{"formula": "alpha-cristobalite-like CO2", "sg": "P41212", "xc": "HSE06", "calculated band gap E_g [eV]": 8.96}
{"formula": "ScGaAlN3", "sg": "I4mm, no. 107", "case": "uniaxially strained by -0.8% along [001]", "xc": "r²SCAN", "calculated band gap E_g [eV]": 1.23}
{"formula": "HfSSe", "sg": "P3m1, no. 156", "xc": "HSE06+D3(BJ)", "calculated band gap E_g [eV]": 0.88}
{"formula": "MgZrCuAg", "sg": "F-43m, no. 216", "case": "keeping the MgZrAuAg lattice", "xc": "optB86b-vdW", "calculated band gap E_g [eV]": 0.00}
{"formula": "thortveitite-type Y2Si2O7", "case": "(100) biaxial strain, ε_∥ = +1.5%, ε_⊥ = 0", "xc": "GGA-PBEsol", "calculated band gap E_g [eV]": 4.75}
{"formula": "PdGeS2Se", "sg": "C2/m", "xc": "HSE06", "calculated band gap E_g [eV]": 2.06}
{"formula": "SnPbGe3Si3", "sg": "Pm, no. 6", "case": "(001) in-plane biaxial strain of +1.6%", "xc": "r²SCAN", "calculated band gap E_g [eV]": 0.00}
{"formula": "Sn4PbSe5", "sg": "I4/m, no. 87", "case": "at 4 GPa", "xc": "WC", "calculated band gap E_g [eV]": 0.00}